According to GGA-PBEsol, tetragonal Mo$_2$PtNi (space group I4/mmm) has a C13 of 201.2 GPa, a C33 of 450.5 GPa, a C44 of 159.4 GPa, an orientationally averaged unscreened plasma frequency of 5.897 eV, an ω$_p$ (basal plane) of 6.146 eV and a Drude plasma frequency for light polarized along c of 5.367 eV.
At the vdW-DF2 level, tetragonal KGaGeS$_4$ (space group I$\bar{4}$) shows a C13 of 15.51 GPa, a C33 of 28.76 GPa, a C44 of 12.80 GPa, a Poisson's ratio (Voigt–Reuss–Hill average) of 0.266, a v$_L$ (polycrystal) of 3.868 km s⁻¹ and a polycrystalline transverse sound velocity of 2.184 km s⁻¹.
According to HSE, rhombohedral Ti$_2$FeB$_6$ (space group R$\bar{3}$m) has a C13 of 93.93 GPa, a C33 of 443.1 GPa, a C44 of 201.1 GPa, a maximum spin magnetic moment on a single atom of 3.527 μ_B, a Poisson's ratio (Voigt–Reuss–Hill average) of 0.153 and a v$_L$ (polycrystal) of 10.81 km s⁻¹.
At the GGA-PBEsol level, tetragonal Ba$_2$Co$_2$OSe$_2$F$_2$ (space group I4/mmm) shows a C13 of 49.76 GPa, a C33 of 81.18 GPa, a C44 of 39.43 GPa, a maximum spin magnetic moment on a single atom of 2.263 μ_B, a Poisson's ratio (Voigt–Reuss–Hill average) of 0.296 and a v$_L$ (polycrystal) of 4.354 km s⁻¹.
At the GGA-PBEsol level, rhombohedral Li$_2$MgZnN$_2$ (space group R3m) shows a C13 of 63.99 GPa, a C33 of 203.0 GPa, a C44 of 103.5 GPa, a Poisson's ratio (Voigt–Reuss–Hill average) of 0.192, a v$_L$ (polycrystal) of 7.843 km s⁻¹ and a polycrystalline transverse sound velocity of 4.845 km s⁻¹.
At the HSE level, tetragonal WRuCo$_2$ (space group P4/mmm) shows a C13 of 208.2 GPa, a C33 of 518.7 GPa, a C44 of 234.9 GPa, a Poisson's ratio (Voigt–Reuss–Hill average) of 0.255, a v$_L$ (polycrystal) of 6.471 km s⁻¹ and a polycrystalline transverse sound velocity of 3.712 km s⁻¹.
At the DFT-LDA level, rhombohedral Li$_2$SnI$_6$ (space group R$\bar{3}$) shows a C13 of 11.93 GPa, a C33 of 32.37 GPa, a C44 of 8.73 GPa and a Poisson's ratio (Voigt–Reuss–Hill average) of 0.274.
At the GGA-PBEsol level, trigonal CuInSb (space group P3m1) shows a C13 of 47.91 GPa, a C33 of 68.72 GPa, a C44 of 13.59 GPa, an orientationally averaged unscreened plasma frequency of 7.809 eV, an ω$_p$ (basal plane) of 7.556 eV and a Drude plasma frequency for light polarized along c of 8.292 eV.
According to GGA-PBEsol, hexagonal NaCuS (space group P6$_3$/mmc) has a C13 of 19.23 GPa, a C33 of 49.52 GPa, a C44 of 17.39 GPa, a Poisson's ratio (Voigt–Reuss–Hill average) of 0.274, a v$_L$ (polycrystal) of 4.903 km s⁻¹ and a polycrystalline transverse sound velocity of 2.738 km s⁻¹.
According to GGA-PBEsol, tetragonal Cs$_2$CaMgSb$_2$ (space group P$\bar{4}$m2) has a C13 of 12.04 GPa, a C33 of 28.06 GPa, a C44 of 6.99 GPa, a Poisson's ratio (Voigt–Reuss–Hill average) of 0.265, a v$_L$ (polycrystal) of 2.856 km s⁻¹ and a polycrystalline transverse sound velocity of 1.616 km s⁻¹.
According to GGA-PBEsol, tetragonal RbKLi$_2$Se$_2$ (space group P4mm) has a C13 of 16.54 GPa, a C33 of 35.01 GPa, a C44 of 11.98 GPa, a Poisson's ratio (Voigt–Reuss–Hill average) of 0.249, a v$_L$ (polycrystal) of 3.664 km s⁻¹ and a polycrystalline transverse sound velocity of 2.118 km s⁻¹.
According to GGA-PBEsol, rhombohedral HfTeF$_2$ (space group R3m) has a C13 of 53.05 GPa, a C33 of 160.0 GPa, a C44 of 40.72 GPa, a Poisson's ratio (Voigt–Reuss–Hill average) of 0.318, a v$_L$ (polycrystal) of 4.416 km s⁻¹ and a polycrystalline transverse sound velocity of 2.281 km s⁻¹.
At the GGA-PBEsol level, tetragonal MgCd$_2$WN$_4$ (space group I$\bar{4}$2m) shows a C13 of 110.1 GPa, a C33 of 180.0 GPa, a C44 of 52.18 GPa, a Poisson's ratio (Voigt–Reuss–Hill average) of 0.346, a v$_L$ (polycrystal) of 5.161 km s⁻¹ and a polycrystalline transverse sound velocity of 2.503 km s⁻¹.
At the GGA-PBEsol level, trigonal Ca$_2$MgO$_3$ (space group P$\bar{3}$m1) shows a C13 of 66.63 GPa, a C33 of 252.1 GPa, a C44 of 85.61 GPa, a Poisson's ratio (Voigt–Reuss–Hill average) of 0.234, a v$_L$ (polycrystal) of 8.181 km s⁻¹ and a polycrystalline transverse sound velocity of 4.818 km s⁻¹.
According to GGA-PBEsol, Mg2PbZnSe4 (space group I-42m) has a C13 of 41.57 GPa, a C33 of 43.21 GPa, a C44 of 11.11 GPa, a Poisson's ratio (Voigt–Reuss–Hill average) of 0.425, a v$_L$ (polycrystal) of 3.376 km s⁻¹ and a polycrystalline transverse sound velocity of 1.218 km s⁻¹.
According to GGA-PBEsol, rhombohedral InGaSe$_2$ (space group R3m) has a C13 of 37.93 GPa, a C33 of 77.67 GPa, a C44 of 25.53 GPa, a Poisson's ratio (Voigt–Reuss–Hill average) of 0.307, a v$_L$ (polycrystal) of 3.650 km s⁻¹ and a polycrystalline transverse sound velocity of 1.928 km s⁻¹.